Simulation summary

Calculations on Ti2S3Te (Pm) with r²SCAN+D3(BJ) yield an a of 6.154 angstrom, a unit-cell parameter b of 3.443 angstrom, a unit-cell parameter c of 6.062 angstrom, a density ρ of 4.131 g/cm³, an average nearest-neighbor distance of 2.465 angstrom and an average distance d_avg from Te to the 3 nearest atoms of 2.785 angstrom. Calculations on VCrPd6 (P4/mmm) with DFT (PBEsol) yield an a of 3.843 angstrom and a unit-cell parameter c of 7.662 angstrom. With hybrid DFT (HSE06), we obtain for a tetragonal BaIn2Te4(101) slab (P4/nbm) (13.6 Å film) an ionisation energy of 5.74 eV. Calculations on NiIn3 (P42/mnm) with DFT (PBEsol) (remark: without LO-TO splitting) yield a maximum zone-center phonon frequency (no LO-TO splitting) of 228 cm-1. With DFT (r2SCAN), we obtain for a neutral B monovacancy (VB) in tetragonal LaFeCoB2 (I-4m2) (25-atom cell) an average displacement of first-nearest-neighbor atoms away from the defect site of -0.060 angstrom and a largest host-atom relaxation distance of 0.169 angstrom. With SOGGA, we obtain for the (0001) surface of AgCu8 (R-3) (18.8 Å film) (remark: doubtful: it includes the strain energy of another functional's geometry) a surface energy σ of 1.76 J m⁻². With DFT (PBEsol), we obtain for trigonal Mg6RhAg2 (P-3m1) a wavenumber of the lowest-lying optical phonon at the Brillouin zone centre (negative if imaginary) of 59.09 cm-1. With DFT (r2SCAN), we obtain for neutral Xe at an interstitial site (Xe_i) in tetragonal PtRh2S4 (I41/amd) (28-atom cell) a largest host-atom relaxation distance of 1.518 angstrom. With r²SCAN+D3(BJ), we obtain for the (11-20) surface of Cd2SnS2Se (P3m1) (7.9 Å film) a surface energy σ of 0.56 J m⁻². Calculations on monoclinic AlGa3Ge2O10 (Cm) with TM yield a computed energy band gap of 3.20 eV. With r²SCAN+rVV10, we obtain for a Br substitutional on S (BrS) (site 6 of 7) in monoclinic Ag4CdGe2S7 (Cc) (1 in 14) a ΔE_sub of 0.41 eV. With hybrid DFT (HSE06), we obtain for a neutral Sr interstitial (Sr_i) in rhombohedral Ba3SrPt3 (R-3) (28-atom cell, from the pure elements) (remark: doubtful: it includes the strain energy of another functional's geometry) an energy of formation of -0.73 eV.